Computed values

Within GGA-PBEsol, dreyerite (bismuth orthovanadate) is found to have an energy of formation of -2.0 eV/atom.
Within GGA-PBE, Ga4PN3 in P3m1 is found to have a volume of 14 Å³/atom.
A Bi substitutional on Se (site 1 of 4) in MoWS2Se2 in P3m1 (1 out of 12) was studied in vdW-DF-cx (remark: doubtful), where its net spin moment of the cell equals 0.002 μB and its largest spin moment on one atom equals 0.000 μB.
Sc3BiO4Se2 in Amm2 was studied in GGA-PBEsol, where its mean distance from Sc to its 4 nearest neighbours equals 2.067 Å.
Within PET-MAD-S 1.6 (machine-learned potential), the (001) surface of alpha-cristobalite GeO2 in P41212 (9.1 Å film) is found to have a surface energy of 1.7 J/m2.
Within r²SCAN, the (11-20) facet of B3N2P in P3m1 (5.5 Å thick) is found to have an electron affinity of 4.0 eV.
Within GGA-PBE, Nb substituting for Zr (site 1 of 2) in HfZr3O8 in P-42m (1 in 6) is found to have a lattice constant a of 5.105 Å, a lattice constant c of 5.223 Å, a mean distance from the doped site to its 4 nearest neighbours of 2.019 Å and a change in volume per atom of -0.962 %.
Ge substituting for P in Ag5PS4Cl2 in Amm2 (1 in 4) was studied in GGA-PBE (remark: doubtful: it includes the strain energy of another functional's geometry), where its substitution energy equals 0.4 eV.
Within PBE+D3(BJ), a neutral Se vacancy (site 3 of 3) in a sheet of As4S3Se3 (30-atom cell) (remark: doubtful) is found to have an electron affinity of 4.2 eV.
Within LAK, neutral Li in an interstitial position in rock-salt calcium selenide (32-site supercell) is found to have a theoretical widest gap near the Fermi level of 2.743 eV and a theoretical gap between filled and empty levels of 0.000 eV. Experimentally, undoped CaSe (NaCl type, Fm-3m) has a band gap of 3.85 eV (single crystal, 2 K, indirect, X conduction band to Gamma valence band).
Within vdW-DF2, the (11-20) facet of CaKCO3F in P-6m2 (7.7 Å thick) (remark: doubtful: it includes the strain energy of another functional's geometry) is found to have a surface energy of 0.6 J/m2.
Neutral H in an interstitial position in SnMo6S8 Chevrel phase (30-site supercell) was studied in vdW-DF-C09 (remark: doubtful), where its density of states within about 0.4 eV of the Fermi level equals 0.400 states/eV per atom.
Within GGA-PBEsol, the (110) surface of MoC in F-43m (11.5 Å film) is found to have a mean distance to the nearest neighbour of 1.980 Å, a distance between the film's outermost nuclei of 10.23 Å and a shortest distance between two atoms of 1.917 Å.
Neutral O in an interstitial position in MoZr3Hf2N6 in Pm (24-site supercell) was studied in GGA-PBEsol, where its density of states within about 0.4 eV of the Fermi level equals 0.296 states/eV per atom.
Within GGA-PBE, the (010) surface of AgCuS in Cmcm (10.3 Å film) is found to have a surface energy of 0.3 J/m2.
The (11-20) facet of AgLiCl2 in R-3m (5.6 Å thick) was studied in GGA-PBE, where its ionization energy equals 5.3 eV.
Within r²SCAN, the (1 1 0) facet of RuTiTe in F-43m (4.3 Å thick) is found to have a mean distance to the nearest neighbour of 2.381 Å, a distance between the film's outermost nuclei of 2.883 Å and a shortest distance between two atoms of 2.244 Å.
The (001) surface of rock-salt HfN in Fm-3m (4.5 Å film) was studied in AM05, where its density of states within about 0.2 eV of the Fermi level equals 0.466 states/eV per atom.
Within vdW-DF-cx, a W substitutional on Zr in VZrHfN3 in P3m1 (1 out of 4) is found to have a spin polarisation near the Fermi level of -1.46 %, a net spin moment of the cell of 0.294 μB and a largest spin moment on one atom of 0.332 μB.
The (0001) surface of LiIn2 in P-3m1 (7.2 Å film) was studied in PBE+D3(BJ) (remark: doubtful: it includes the strain energy of another functional's geometry), where its surface energy equals 0.8 J/m2.
A neutral H interstitial in rock-salt ZrN in Fm-3m (54-atom cell) was studied in r²SCAN, where its density of states within about 0.4 eV of the Fermi level equals 0.305 states/eV per atom.
Se substituting for As in Nb2AsP in Imm2 (11.1% Se) was studied in GGA-PBEsol, where its density of states within about 0.4 eV of the Fermi level equals 0.266 states/eV per atom.
Within GGA-PBE, a P substitutional on O in BiNbLi2O6 in R-3 (P doping level: 8.33%) (remark: doubtful) is found to have a net spin moment of the cell of 0.198 μB and a largest spin moment on one atom of 0.038 μB.
Within r²SCAN, TiSn2O6 in C2 is found to have a mean distance from Sn to its 4 nearest neighbours of 2.031 Å.